Simulation summary

r2SCAN+rVV10 run on RuAl(110) (clean surface), surface Ru atom (bonded to 6 Al and 4 Ru, and to 2 C of the adsorbate; 0.2 Å above the adsorbate-free surface's top heavy atom) beside intact adsorbed CoCp2, coverage 1.00 per nm² (remark: partly dissociated, with a bond stretched by over 18%; may be in another magnetic state; at best metastable, as a reacted form is lower) finished: shortest bond length Ru-Al = 2.55 Å, longest bond length Ru-Al = 2.69 Å, shortest bond length Ru-Ru = 2.85 Å, longest bond length Ru-Ru = 3.13 Å, shortest bond length Ru-C (to the adsorbate) = 2.19 Å, longest bond length Ru-C (to the adsorbate) = 2.23 Å